Simulation summary

According to DFT-r2SCAN, Eu2Cu(SO4)2(TeO3)2 (P-1) has a magnitude of ms(Eu) with SOC of 6.05 μB, a magnitude of ms(Cu) with SOC of 0.51 μB and a net spin moment μS from a spin-orbit calculation of 12.95 μB per formula unit.
According to DFT-r2SCAN, CrMnFeGa intermetallic (F-43m, No. 216) has an unscreened Drude plasma frequency ħω_p of 2.93 eV, a lowest-energy plasmon of 15.84 eV, a solar absorptance of an opaque sample of 51 %, a light transmittance τv of a 10 nm layer of 22 % and a ⟨ε2^inter⟩ (800–2500 nm) of 28.